Calculated properties

Q: What does r²SCAN give for tetragonal CuPd₆Fe (#123)?
A: The density of states within about 0.2 eV of the Fermi level is 0.864 states/eV per atom, the spin polarisation near the Fermi level is -39.96 %, the largest spin moment on one atom is 3.559 μB and the orbital moment of the most magnetic element is 0.068 μB.

Q: What does AM05 give for tetragonal Rh₂RuHf₃ (#123)?
A: The density of states within about 0.2 eV of the Fermi level is 0.741 states/eV per atom.

Task: estimate the revTPSS result for tetragonal Pt₃Ru (#129).
Answer: density of states within about 0.2 eV of the Fermi level 1.298 states/eV per atom

Q: What does optB86b-vdW give for BaCaTa2O6 (P4/mmm)?
A: The density of states within about 0.2 eV of the Fermi level is 0.244 states/eV per atom.

Q: What does r2SCAN+SOC give for rhombohedral AsSb₂Se₄ (#166)?
A: The density of states within about 0.2 eV of the Fermi level is 0.394 states/eV per atom.

Q: What does r²SCAN give for cubic Ni₄PdTi (#216) (+2.4% [001] uniaxial strain)?
A: The density of states within about 0.2 eV of the Fermi level is 0.971 states/eV per atom, the energy relative to the unstrained cell is 4.808 meV/atom and the uniaxial stress, positive in tension is 5.528 GPa.

Q: What does LDA give for rhombohedral Mo₅Ta₃ (#155)?
A: The density of states within about 0.2 eV of the Fermi level is 0.839 states/eV per atom.

Task: estimate the PBEsol result for YbPt2 (Fd-3m) (remark: doubtful: two programs disagree under PBEsol).
Answer: density of states within about 0.2 eV of the Fermi level 0.757 states/eV per atom

Task: estimate the HSE06 result for tetragonal PtCoTi₆ (#139) ((001) in-plane biaxial strain of +2%) (remark: doubtful: the average over energy may be far from the value at the Fermi level itself, and can even change the other way).
Answer: density of states within about 0.2 eV of the Fermi level 0.860 states/eV per atom

Task: estimate the HSE06 result for rhombohedral PtP (#166).
Answer: density of states within about 0.2 eV of the Fermi level 0.409 states/eV per atom and mean Fermi velocity 7.752 10⁵ m/s

Task: estimate the r²SCAN result for monoclinic La₄As₂SSe₂ (#12) (-2% [010] uniaxial strain).
Answer: density of states within about 0.2 eV of the Fermi level 0.339 states/eV per atom, energy relative to the unstrained cell 2.530 meV/atom and uniaxial stress, positive in tension -1.317 GPa

Task: estimate the HSE06 result for hexagonal PbZr₂P (#194).
Answer: density of states within about 0.2 eV of the Fermi level 0.610 states/eV per atom

Task: estimate the LDA result for rhombohedral Sn₂NiCu₂Ag₃ (#160) (pressure: 12 GPa).
Answer: density of states within about 0.2 eV of the Fermi level 0.294 states/eV per atom

Q: What does rVV10 give for rhombohedral TaSe₂ (tantalum diselenide) (#160) (pressure: 6 GPa)?
A: The density of states within about 0.2 eV of the Fermi level is 0.801 states/eV per atom, the mean Fermi velocity is 2.810 10⁵ m/s, the shear modulus (Hill average) is 42.30 GPa, the Young's modulus (Hill average) is 108.8 GPa, the elastic constant C11 is 183.2 GPa and the elastic constant C12 is 65.98 GPa.

Q: What does PBEsol give for tetragonal PdMn₂Hf₃ (#123)?
A: The density of states within about 0.2 eV of the Fermi level is 0.563 states/eV per atom.

Q: What does AM05 give for PtBi2 (C2/m)?
A: The density of states within about 0.2 eV of the Fermi level is 0.358 states/eV per atom.

Task: estimate the PBEsol result for orthorhombic Ru₂MgP (#63).
Answer: density of states within about 0.2 eV of the Fermi level 0.575 states/eV per atom

Q: What does revTPSS give for tetragonal Fe₂RuMo (#123) (remark: not the ground state)?
A: The density of states within about 0.2 eV of the Fermi level is 0.910 states/eV per atom, the mean Fermi velocity is 3.833 10⁵ m/s, the spin polarisation near the Fermi level is -33.17 % and the largest spin moment on one atom is 1.179 μB.

Q: What does LDA give for rhombohedral ordered KGaS₁.₅Se₀.₅ (#160)?
A: The density of states within about 0.2 eV of the Fermi level is 0.554 states/eV per atom.

Q: What does r²SCAN give for hexagonal InTa₄C₂As (#187)?
A: The density of states within about 0.2 eV of the Fermi level is 0.364 states/eV per atom, the shear modulus (Hill average) is 110.1 GPa, the Young's modulus (Hill average) is 278.4 GPa, the elastic constant C11 is 316.2 GPa, the elastic constant C12 is 84.08 GPa and the elastic constant C13 is 169.2 GPa.

Q: What does r²SCAN give for hexagonal AlPd₃SnNi (#187)?
A: The density of states within about 0.2 eV of the Fermi level is 0.440 states/eV per atom.

Task: estimate the AM05 result for cubic Ti₇Pt (#225) (remark: doubtful: the average over energy may be far from the value at the Fermi level itself, and can even change the other way).
Answer: density of states within about 0.2 eV of the Fermi level 1.728 states/eV per atom

Task: estimate the vdW-DF-cx result for Ta3Zn (Pm-3n) (on the lattice of Ta3Au) (remark: doubtful).
Answer: density of states within about 0.2 eV of the Fermi level 1.375 states/eV per atom

Task: estimate the PBEsol result for orthorhombic Sn₃Si₆C (#44) ((001) in-plane biaxial strain of +0.5%) (remark: doubtful: the k-mesh, or the interpolation on it, may be too coarse).
Answer: density of states within about 0.2 eV of the Fermi level 0.133 states/eV per atom